rev-vdW-DF2 run on PbGe2C (R3m) finished: calculated band-gap energy = 0.00 eV